Computed values

Ca4MgAl2Si3O14 in #1 by DFT-r2SCAN → shear modulus 46 GPa, Young modulus 121 GPa